First-principles data

amorphous InGaZnO4 of low density (4.75 g/cm³), O atom (bonded to 1 In and 3 Zn; 3.47 Å from the defect) at interstitial H (charge +1; as a hydroxyl; nearest metals Ga at 2.5 Å, In at 2.8 Å, In at 2.9 Å, In at 3.0 Å and In at 3.0 Å); HSE06 on r²SCAN geometries (remark: such values missed their lab check; a learned potential made the glass; includes a lasting rearrangement of the glass); oxygen-17 quadrupolar coupling C_Q: -1.08 MHz